Computed values

## an isolated pair of neutral C and Pd atoms, lowest electronic state found, relative to the separate atoms
scalar-relativistic LDA results
remark: not checked against measurements
interaction energy (0.45 Å apart): 766.2 eV
interaction energy (0.5 Å apart): 570.9 eV
interaction energy (0.6 Å apart): 322.5 eV
interaction energy (0.7 Å apart): 176.9 eV
interaction energy (0.8 Å apart): 96.29 eV
interaction energy (0.9 Å apart): 52.03 eV

## the reaction Ir(Me-amd)* → Ir* + Me-amd* on Si-terminated IrSi(011) (axes b < a < c), Me-amd: N,N'-dimethylacetamidinate
optB88-vdW//rev-vdW-DF2 results
remark: this method puts whole depositions too far uphill
reaction energy (each species adsorbed separately): 0.27 eV

## the transition state of the gas-phase ligand exchange SiH2Cl2 + SiH3N(CH3)2 → SiHCl2N(CH3)2 + SiH4, singlet path
ωB97X-D3(BJ) results
magnitude of the imaginary frequency: 338 cm-1
Si-Si distance (additional bond between the two reactants): 2.80 Å
Si-Si Mayer bond order (additional bond between the two reactants): 0.19
total Hirshfeld charge on the first reactant's atoms: -0.11 e

## dissociative electron attachment to gas-phase PdF2 yielding F⁻ and PdF
ωB97M-V//ωB97X-D3(BJ) results
remark: not checked against measurements; a ground state's spin is unsure
thermochemical threshold energy at 0 K: -0.40 eV

## elementary step RuO(CHD)* → RuO* + CHD* over Ru(10-15), chd: 1,3-cyclohexadiene
r2SCAN+rVV10//rev-vdW-DF2 results
remark: the same calculation in rev-vdW-DF2 missed its lab check
activation barrier from the adsorbed reactant: 0.60 eV

## amorphous HfO2 sandwiched between W(110) electrodes with 6.2 additional O atoms/nm², model's 3 W atoms bonded to five W and three O in the electrode in a stack
PBEsol on r2SCAN geometries results
remark: atoms' shifts narrowly missed their lab check; one small model of the interface; the stack has a lower, rebuilt form
mean initial-state W 4f binding-energy shift (relative to the mean line inside the electrode): 0.73 eV
lowest initial-state W 4f binding-energy shift (relative to the mean line inside the electrode): 0.59 eV
highest initial-state W 4f binding-energy shift (relative to the mean line inside the electrode): 0.85 eV

## tetragonal (P42/nmc) HfO2 with Mg on 3.12% of the cation sites and compensating vacancies on 1.56% of the O sites, clamped to the polar phase's (111) plane at +1% biaxial strain, in its own lowest orientation, one quasi-random Hf31MgO63 cell
r²SCAN results
remark: the same calculation in r2SCAN+rVV10 missed its lab check; the tetragonal cell is distorted, and is tetragonal only on average
energy relative to the polar Pca21 film: 48.0 meV per formula unit

## amorphous phase of In-Ga-Zn-O with 1:3:2 cation stoichiometry, Ga atom (bonded to 4 O; 3.76 Å from the defect) at interstitial H (charge -1; as a hydroxyl; nearest metals Ga at 2.4 Å, Zn at 2.7 Å, Ga at 2.9 Å, In at 3.1 Å and In at 3.2 Å)
r²SCAN results
remark: such values missed their lab check; a learned potential made the glass; metals trap two of the electrons, and in HSE06 such forms are almost never as stable as charge +1; includes a lasting rearrangement of the glass
quadrupole coupling C_Q of ⁷¹Ga: -13.1 MHz
field-gradient asymmetry η: 0.88

## amorphous form of In2O3, O atom (bonded to 4 In; 3.48 Å from the defect) at an O vacancy holding one H (charge +1; as H on metal; the missing O was bonded to 4 In; nearest metals In at 2.0 Å, In at 2.1 Å, In at 2.4 Å, In at 2.4 Å and In at 3.7 Å)
LAK on r2SCAN geometries results
remark: such values missed their lab check; a learned potential made the glass
quadrupole coupling C_Q of ¹⁷O: 2.95 MHz

## the reaction CH2CH* → C2H2* + H* on Ir(111)
optB88-vdW//rev-vdW-DF2 results
remark: the same calculation in rev-vdW-DF2 missed its lab check
activation barrier from the adsorbed reactant: 0.42 eV

## bare monoclinic WO3(001), ordered monolayer of the thiol C4H10S (R-SH → RS* + H*, R = butyl, H* on a surface anion)
optB88-vdW on rev-vdW-DF2 geometries results
remark: not checked against measurements; a small difference, which magnifies errors; at one density or more, protons moved, so the layer isn't quite the equation's product
reaction energy per added molecule (on going from 1.84 to 3.69 per nm², negative if favourable): -1.4 eV

## rutile GeO2 [P42/mnm], Ge-site Ga (GaGe), at the chemical-potential limit giving the lowest formation energy, Δμ(Ga) = -3.57 eV, Δμ(Ge) = -3.25 eV (elemental references)
r2SCAN with HSE06 band edges results
remark: not checked against measurements
formation energy with Fermi level at valence band top (charge -1): 2.48 eV
formation energy with Fermi level in mid gap: 0.60 eV

## surface reaction SiH2N(CH3)2_ads → N(CH3)2_ads + SiH2_ads on NiSi2(111), Si termination
rev-vdW-DF2 results
remark: not checked against measurements
reaction energy (each species adsorbed separately): 0.02 eV

## Sc/F co-substituted polar orthorhombic HfO2, Sc at 6.25% of the cation sublattice and F at 3.12% of the anion sublattice, zero external stress, one Hf30Sc2O62F2 SQS supercell, one domain, index 1 for the long axis and 3 for the polar axis, pointing along P relative to fluorite
GGA-PBEsol results
remark: not checked against measurements
elastic constant C11: 383 GPa
elastic constant C22: 389 GPa
elastic constant C33: 385 GPa
elastic constant C23: 129 GPa
elastic constant C13: 114 GPa
elastic constant C12: 148 GPa

## Cu(100), with half a layer of Cl in fourfold hollows (c(2×2)), reaction Cl* + BuSH → SBu* + HCl (BuSH = butanethiol), 1.01 nm² periodic slab model
optB88-vdW//r2SCAN+rVV10 results
remark: not checked against measurements
reaction energy (from the separated reactants to the adsorbed products): -0.26 eV
reaction energy (from the separated reactants to the separated products): 0.07 eV
reaction energy (from the separated reactants to the separated products, with the surface annealed): -0.03 eV
desorption energy of the gaseous product: 0.33 eV

## w-AlN, N-site Ge (GeN), total magnetization (μB): 1 for q = 0, 0 for q = -1
HSE results
mass-weighted displacement ΔQ between the charge states (0/-1): 1.57 amu^½ Å
largest displacement of an atom between the charge states (0/-1): 0.13 Å

## first-order saddle point on the gas-phase potential energy surface for HfI4 + Si(NH2)(OSiH3)3 → Hf(NH2)I3 + SiI(OSiH3)3, singlet path; second reactant: a molecular model of an amino group on oxide; surface modeled: silicon oxynitride
ωB97X-D3(BJ) results
remark: another of the model's groups binds in the highest saddle, which may lie too low
Si-I distance (forming bond): 3.27 Å
Si-I Mayer bond order (forming bond): 0.25

## am-Al2O3 with 7.2 F per nm² of surface, reaction Al* + F* + Hhfac(g) → Al(hfac)* + HF(g) at a top Al atom (originally bonded to 2 O and 2 F), in-plane supercell area: 1.11 nm2
rev-vdW-DF2//r2SCAN+rVV10 results
remark: not checked against measurements; one patch of a glass that a learned potential made; the surface is metastable, as it has a lower form
reaction energy of the ligand's uptake: -0.45 eV

## a-SiCN:H with 39 at.% H (modeled as Si36N22C28H54), reaction Si-H + HBr → Si-Br + H2 of one molecule with one Si-H bond, at one 1.47 Å bond picked as typical, with the attacked Si bonded to 1 H and 3 N, and the leaving H to 1 Si, at the transition state
r2SCAN+rVV10 results
remark: the glass is a bond-switching model
Bader charge of the attacked Si: 2.97 e
Bader charge of the leaving H: -0.19 e
Bader charge of the molecule's Br: -0.63 e
Bader charge of the transferred H: 0.08 e

## α-In2Se3-type Ga2S3 bilayer with AbBcA BaCcB stacking and the fourfold-coordinated cations of both layers away from the interface, stacking listed bottom to top, anions in uppercase
DFT-LDA results
remark: not checked against measurements
valence band maximum relative to the vacuum above: -5.350 eV
conduction band minimum relative to the vacuum above: -3.790 eV

## the gas-phase dissociative electron attachment e⁻ + AuMe(PH3) → Au(PH3)⁻ + CH3
CCSD(T)//ωB97X-D3(BJ) results
remark: not checked against measurements
thermochemical threshold energy at 0 K: 1.60 eV

## amorphous SiO2 with 4.1 OH/nm², reaction O-H* + Si(nPr)(OMe)3 → O-Si(OMe)3* + C3H8 (first ligand exchange), 1.45 nm² simulation cell
ωB97M-V//r2SCAN+rVV10 results
remark: r2SCAN+rVV10 missed its lab check on barriers; one patch of a glass that a learned potential made
activation barrier (from the adsorbed state): 2.34 eV
transition-state energy (relative to the separated reactants): 0.88 eV
reverse barrier (from the adsorbed products): 3.38 eV
overall barrier (largest rise from any state to a later one, desorption included): 2.34 eV

## gaseous Mo(O2CH)2, name: bis(formato)molybdenum
ωB97M-V//ωB97X-D3(BJ) results
ground-state spin multiplicity: 5

## regular Si-O bond near the a-La2O3/a-SiO2 interface, 2.7 Å into the amorphous SiO2 from interface 1, total charge 0, reaction: Si-O + H2O → Si-OH + H-O
r2SCAN + transition-state theory with a kT/h prefactor results
remark: one path at one site in one model; more than one step, with one saddle converged; not checked against measurements
log10 of the zero-point-corrected reverse rate per second (at 125 °C): -8.8
log10 of the zero-point-corrected reverse rate per second (at 400 °C): 0.3

## HBr on hydroxylated hexagonal La2O3(0001) at 10.0 OH nm⁻², coverage 0.83 × 10¹⁴ cm⁻², molecular state
r2SCAN+rVV10 results
remark: one of several forms of this termination; the surface is metastable, as it has a lower form; at best metastable, as a reacted form is lower in r2SCAN+rVV10
net Bader charge on the adsorbate: -0.01 e
vacuum level shift on adsorption: -0.06 eV

## polar orthorhombic (Pca21) HfO2, (011) film at -1% biaxial strain
GGA-PBEsol results
remark: not checked against measurements
mean static permittivity (at fixed strain): 21.6
static permittivity normal to the film (at fixed strain): 23.1
mean optical permittivity: 5.14
static permittivity along the long axis a (at fixed strain): 19.2
static permittivity along b (at fixed strain): 24.1
static permittivity along the polar axis c (at fixed strain): 21.4

## the gas-phase protolysis TiF4 + HN(CH3)2 → Ti(N(CH3)2)F3 + HF
PBE0-D3(BJ)//ωB97X-D3(BJ) results
remark: the same calculation in ωB97M-V missed its lab check on transition metals' reaction enthalpies
reaction enthalpy at 298 K: 65.8 kJ/mol

## zinc-blende GaP, Ga vacancy defect (VGa), charge -1, spin 1, about C3v symmetry, nucleus: P with 4 Ga at 2.36 to 2.37 Å, 3.91 Å from the atom with the most spin, mean of 3 alike
HSE results
remark: the isotropic part lacks core polarization
isotropic ³¹P hyperfine coupling a: 9.98 MHz
axial ³¹P hyperfine coupling b (A∥ = a + 2b): 5.82 MHz

## Al on Hf's site in a stack of monoclinic HfO2(010) between Mo(110) electrodes with 5.6 more O per nm², 8.0 Å from the electrode's outer plane at interface 1, in the monoclinic HfO2, at a site bonded to 7 O, 9.4×10¹³ per cm²
LAK results
remark: one site in one model; not checked against measurements
formation energy at the electrode's Fermi level (against fcc Al and hcp Hf): 2.28 eV

## ZrO2:Ga (Pca2₁, 6.25% cation-site substitution, 1.56% of O sites vacant for charge balance), (001) layer strained biaxially by -3%, random alloy modelled by a single Zr30Ga2O63 SQS, no domain walls, long axis as 1 and polarization direction as 3, fluorite taken as the nonpolar reference
r2SCAN+rVV10 results
remark: not checked against measurements
elastic constant C11: 423 GPa
elastic constant C22: 399 GPa
elastic constant C33: 432 GPa
elastic constant C23: 164 GPa
elastic constant C13: 133 GPa
elastic constant C12: 211 GPa

## bare Pt(111) slab, C atom (in C9H9O3Ru; bonded to O and Ru, and to Pt of the surface; one of 2 alike) of the adsorbed product of the step Ru(dmbd)(CO)3 → C9H9O3Ru* + H* (Ru(dmbd)(CO)3 dissociates at a C-H bond of one of the diene's methyls; dmbd = 2,3-dimethylbutadiene), adsorbate coverage of 0.94 per nm²
PBEsol ΔSCF on r2SCAN+rVV10 geometries results
remark: its lab check passed, but had no case like this; the program warned about the relaxation's electronic state; the product may have lower forms
core-level C 1s binding energy (from the Fermi level, calibrated to one measured line): 285.89 eV

## H2SO4-assisted hydrolysis of the Si–O bond in Si(CH3)(OH)2-OSiH3 (a low-k organosilicate cluster model) in aqueous solution, reactants plus 3 explicit H2O, preformed etchant complex conc. 1 M, associative mechanism
ωB97M-V/SMD//B3LYP-D4 results
remark: this method missed its lab check
Gibbs energy of the product complex relative to the separated reactants (25 °C): 30.3 kJ/mol